Calculated properties

[PBEsol] hydroxylated α-cristobalite SiO2(101) (single silanols, 4.9 OH/nm²), band of the antisymmetric Si-O stretch of O bonded to two Si (one mode per cell) at the reacting site after the step Si-O-H* + HfCl4 → Si-O-HfCl3* + HCl (earlier: SiCl4 binds at O-H and loses Cl as HCl, then H2O replaces the grafted group's Cl with OH, releasing HCl (three times)), A_cell = 1.6 nm² (remark: not checked against measurements; the product may have lower forms; rough, from few k-points): infrared intensity (per cell, summed over both in-plane directions) = 170 km/mol
[r²SCAN+rVV10//rev-vdW-DF2] IrO(acac)/Ir(100) adsorption system, acac: acetylacetonate (remark: the same calculation in rev-vdW-DF2 missed its lab check): formation energy (against Ir(s), CH4(g), H2O(g) and H2(g)) = 5.22 eV